Computed values

## Ga vacancy (V_Ga) near the heterojunction of pseudomorphic Al$_{0.25}$Ga$_{0.75}$N with GaN(0001), 3.6 Å deep in GaN from interface 1, the Ga-polar (0001) face of GaN in contact with Al$_{0.25}$Ga$_{0.75}$N, 4-fold N coordinated
HSE06 results
remark: one site in one model; a metastable level; a broken-symmetry spin state; this method missed its lab check
energy of the +1/0 transition level relative to the valence-band edge of GaN: 0.72 eV
(+1/0) charge transition level below the CBM of GaN: 2.49 eV
energy of the +1/0 transition level relative to the valence-band edge of Al$_{0.25}$Ga$_{0.75}$N: 0.96 eV
(+1/0) charge transition level below the CBM of Al$_{0.25}$Ga$_{0.75}$N: 2.75 eV